DFT results

the reaction CH3CH* → CH3* + CH* on Co/Si-terminated CoSi(100); harmonic transition-state theory on RPBE//rev-vdW-DF2; log10 of the forward rate constant in s⁻¹ (200 °C): 0.7; log10 of the forward rate constant in s⁻¹ (300 °C): 3.0; log10 of the forward rate constant in s⁻¹ (400 °C): 4.6; log10 of the backward rate constant in s⁻¹ (300 °C, per site at unit coverages): 4.4
monoclinic AlAu in P2_1/m, No. 11, stoichiometric, monoclinic cell with β = 92°; PBEsol + transition-state theory with r2SCAN vibrations (remark: the same calculation in r2SCAN missed its lab check on diffusion in compounds; a lower path may exist); Arrhenius activation energy at 300 °C of the net-transport (not tracer) diffusivity of Al (along b): 1.67 eV; log10 of the net-transport (not tracer) diffusivity of Al in cm²/s at 100 °C (along b): -23.9; log10 of the net-transport (not tracer) diffusivity of Al in cm²/s at 300 °C (along b): -16.0; log10 of the net-transport (not tracer) diffusivity of Al in cm²/s at 400 °C (along b): -13.8
Ir in Fm-3m, Ge on Ir's site at the coherent twin boundary on (111); DFT (r2SCAN); Bader charge of Ge (on the site nearest the fault plane): 0.71 e; distance from Ge to its nearest atom (on the site nearest the fault plane): 2.722 Å; Bader charge of Ge (far from the fault): 0.72 e; distance from Ge to its nearest atom (far from the fault): 2.715 Å; relaxation volume (far from the fault): 0.2 Å³
AbC BcA-stacked parallel PtS2-on-HfS2 heterobilayer, registry given bottom first, anions in caps, strained to a shared lattice constant a; optB86b-vdW (remark: not checked against measurements; sensitive to the choice of valence shells); energy relative to AbC AbC stacking: 27.76 meV per unit cell; interlayer spacing between the facing atomic planes: 3.032 Å
dissociation step Mo(CO)3(ad) → Mo(CO)2(ad) + CO(ad) on β-Mo2N(001) with mixed Mo/N termination; harmonic transition-state theory on optB88-vdW//rev-vdW-DF2 (remark: the same calculation in rev-vdW-DF2 missed its lab check on barriers; the saddle has no imaginary mode on a rigid slab); log10 of the forward rate constant in s⁻¹ (200 °C): 9.9; log10 of the forward rate constant in s⁻¹ (300 °C): 10.4; log10 of the forward rate constant in s⁻¹ (400 °C): 10.8
solid Zr2(acac)2(OiPr)6, 1 formula unit per primitive cell of the P-1 molecular crystal; PBE0-D4//rev-vdW-DF2 (remark: the same calculation in rev-vdW-DF2 missed its lab check on differences between like compounds; melting and decomposition are ignored; this method overstates metal-organics' vapor pressures, on average over tenfold; the volume may be wrong, to judge by measurements); log10 of the vapor pressure in Pa (25 °C): -0.6; log10 of the vapor pressure in Pa (100 °C): 4.1; log10 of the vapor pressure in Pa (150 °C): 6.2; log10 of the vapor pressure in Pa (200 °C): 7.9; sublimation temperature at a vapor pressure of 1 Torr: 338 K
cubic silicon in Fd-3m, No. 227, Si PKA, primary knock-on atom with 4 bonds to Si, directed along [-0.46 -1 -0.53], 60° from head-on with a bonded neighbor, aimed 0.8 Å wide of the Si atom 4.4 Å ahead, 144-atom system at 0 K; r2SCAN molecular dynamics (remark: not checked against measurements; may be too low, as the damage wasn't relaxed); threshold displacement energy (for any lasting damage): 12.5 eV; threshold displacement energy (for a Frenkel pair, not necessarily of the struck atom): 12.5 eV
SiCl2N(C(CH3)(NCH(CH3)2))(CH(CH3)2) on Si-terminated CoSi2(111); rev-vdW-DF2; net Bader charge on the adsorbate: -0.33 e; work function change on adsorption (one adsorbate per 1.49 nm²): -0.95 eV; highest harmonic wavenumber of the adsorbate: 3122 cm-1
β-Si3N4(0001) with 6.0 OH and 6.0 NH per nm², reaction O-H* + MoCl5 → O-MoCl4* + HCl, 1.50 nm² cell; HSE06-D3(BJ)//r2SCAN+rVV10 (remark: r2SCAN+rVV10 missed its lab check on barriers; a higher saddle may lie on the way; the slab has a lower form); transition-state energy (relative to the separated reactants): 0.02 eV
a-InGaZnO4 at a low density of 5.53 g/cm³, O atom (bonded to 1 In, 1 Ga and 2 Zn; 3.33 Å from the defect) at interstitial H (charge -1; as a hydroxyl; nearest metals Ga at 2.6 Å, Ga at 2.7 Å, Zn at 2.8 Å, In at 2.9 Å and In at 3.0 Å); DFT (r2SCAN) (remark: not checked against measurements; a learned potential made the glass; metals trap two of the electrons, and in HSE06 such forms are almost never as stable as charge +1; includes a lasting rearrangement of the glass; without the cell's charged background, about 0.2 eV higher per unit of positive charge; with the core hole its sign may differ); initial-state O 1s binding-energy shift (relative to its element's mean in the defect-free film): -0.34 eV; initial-state O 1s binding-energy shift (relative to the same atom without the defect): -0.34 eV
splitting of chemisorbed Al(CH3)Cl2 into adsorbed Al(CH3)Cl and a chlorine adatom on Al-terminated Al3Ti(110); harmonic transition-state theory on r2SCAN+rVV10//rev-vdW-DF2 (remark: the same calculation in rev-vdW-DF2 missed its lab check on barriers); log10 of the forward rate constant in s⁻¹ (200 °C): 10.1; log10 of the forward rate constant in s⁻¹ (300 °C): 10.5; log10 of the forward rate constant in s⁻¹ (400 °C): 10.9; log10 of the backward rate constant in s⁻¹ (300 °C, per site at unit coverages): 12.1; log10 of the reaction probability per collision from the gas (300 °C): 0.0
bare Pt(111) slab, bis(cyclopentadienyl)ruthenium adsorbed, surface cell area 1.07 nm²; transition-state theory on optB88-vdW//r2SCAN+rVV10 (remark: not checked against measurements; crowded by its periodic images; its electronic state is in doubt; the adsorbed molecule has a nearly broken bond); Arrhenius activation energy of molecular desorption (250 °C): 1.78 eV; log10 of the rate constant of molecular desorption in s⁻¹ (150 °C): -3.1; log10 of the rate constant of molecular desorption in s⁻¹ (250 °C): 1.0; log10 of the rate constant of molecular desorption in s⁻¹ (350 °C): 3.7; log10 of the rate constant of molecular desorption in s⁻¹ (450 °C): 5.6
Ge(001) surface with a 2×1 surface unit cell and Cl termination, reaction SiH4(g) + Cl* → H* + SiH3Cl(g) (exchange with a surface group; the two bonds swap partners) at a surface Ge atom, 2.56 nm² supercell; HSE06-D3(BJ)//r2SCAN+rVV10 (remark: not checked against measurements); adsorption energy before reaction (negative if bound): -0.17 eV; reaction energy (from the separated reactants to the separated products): -0.20 eV; reaction energy (from the separated reactants to the adsorbed products, before desorption): -0.42 eV; desorption energy of the gaseous product: 0.22 eV
bare Cu(111) slab, reaction Ru(tmm)(CO)3 → Ru(tmm)(CO)2* + CO* (Ru(tmm)(CO)3 = tricarbonyl(trimethylenemethane)ruthenium) at a full inhibitor layer of iodoethane (bound by EtI → C2H5* + I*; 2.7 per nm²), less one molecule per cell,, 1.48 nm² surface unit cell, gas-phase pressure of 10 Pa; transition-state theory on optB88-vdW//r2SCAN+rVV10 (remark: not checked against measurements; the inhibitors move aside, over an unknown barrier; the product can fall back, so it assumes a further step that takes 1 s; with estimated vibrations); log10 of the net rate per site in s⁻¹, ignoring competing reactions (150 °C): -4.2; log10 of the net rate per site in s⁻¹, ignoring competing reactions (250 °C): -5.9; log10 of the net rate per site in s⁻¹, ignoring competing reactions (350 °C): -7.0
dissociative attachment process e + RhOBr → Br⁻ + RhO in the gas phase; B2GP-PLYP-D3(BJ)//ωB97X-D3(BJ) (remark: not checked against measurements); thermochemical threshold energy at 0 K: -0.40 eV
isolated TiO2(112) slab of 6 cation layers cleaved from bulk anatase (I41/amd), +2% in-plane biaxial strain, unpassivated; one-shot HSE06 on r2SCAN+rVV10 orbitals and geometries (remark: not checked against measurements; these methods wrongly put other TiO2 phases below rutile); energy relative to the bulk rutile (P42/mnm) phase without strain: 182.4 meV per cation; energy of the equally strained crystal that it was cut from relative to the bulk rutile (P42/mnm) phase without strain: -66.3 meV per cation
gas-phase ion-pair formation e⁻ + Si(OMe)(OEt) → Si(OEt)⁺ + OCH3⁻ + e⁻; r2SCAN-D4//ωB97X-D3(BJ) (remark: not checked against measurements); thermochemical threshold energy at 0 K: 9.36 eV
the gas-phase reaction HfCpCl3 + Si(NH2)4 → Hf(NHSi(NH2)3)CpCl2 + HCl, second reactant: a molecular model of an amino group; surface modeled: silicon nitride; ωB97X-D3(BJ) (remark: the pair has a much lower bound form, so the molecule may stay on the site instead; the new group bends back onto the metal, which a surface may not allow); reaction entropy at 298 K and 1 bar: -48.4 J/(mol K); zero-point contribution to the reaction enthalpy: -6.3 kJ/mol
CH3C on Si/Ti-terminated Ti5Si3(0001); RPBE//rev-vdW-DF2 (remark: the same calculation in rev-vdW-DF2 missed its lab check; the program warned about an electronic state); formation energy (against CH4(g) and H2(g)): 1.52 eV
the fifth transition state in the aqueous cleavage of the Si-N bond of SiF3-NHSiH3 (a cluster model of silicon nitride) by water (helped by F⁻), 3 further explicit waters, etchant at 1 mol/L, associative path; at this point: Si-O forms; B3LYP-D4/C-PCM; Si-N distance (bond to the leaving group): 1.927 Å; magnitude of the imaginary frequency: 94 cm-1; Si-O distance (forming bond): 2.867 Å; angle between the forming bond and the bond to the leaving group: 85 degrees
cubic rhodium aluminide in Pm-3m, No. 221, V_Rh–H complex, H coordinated by 1 Rh and 4 Al, vacancy formation energy included, H referenced to H2 gas and removed Rh to elemental Rh; r2SCAN+rVV10 on rescaled r2SCAN geometries (remark: not checked against measurements); solution energy (without zero-point energy): 2.53 eV; solution energy (with zero-point energy from r2SCAN): 2.59 eV
the gas-phase ion-pair formation e⁻ + CrO2Br → CrO2⁺ + Br⁻ + e⁻; PBE0-D3(BJ)//ωB97X-D3(BJ) (remark: not checked against measurements); thermochemical threshold energy at 0 K: 9.57 eV
a-InGaO (In:Ga = 2:1), Ga atom (with a share of the trapped electrons; neighbours O at 1.86, 1.91 and 1.96 Å; nearest metal In at 3.05 Å; 1.78 Å from the defect) at an O vacancy (charge 0; the missing O was bonded to 1 In and 2 Ga; nearest metals In at 1.7 Å, Ga at 1.8 Å, Ga at 2.5 Å, Ga at 3.3 Å and In at 3.4 Å); LAK on r2SCAN geometries (remark: such values missed their lab check; a learned potential made the glass; includes a lasting rearrangement of the glass); quadrupole coupling C_Q of ⁷¹Ga: -14.1 MHz; field-gradient asymmetry η: 0.57
4H-silicon carbide in P6_3mc, No. 186, interstitial Pt (Pt_i) diffusion, path: the lowest for long-range travel within one plane, charge 0; DFT (r2SCAN) (remark: not checked against measurements); lowest principal value of the saddle's elastic dipole less the ground state's orientation average (positive if it expands the crystal): -10.0 eV; middle principal value of the saddle's elastic dipole less the ground state's orientation average (positive if it expands the crystal): 3.0 eV; highest principal value of the saddle's elastic dipole less the ground state's orientation average (positive if it expands the crystal): 13.1 eV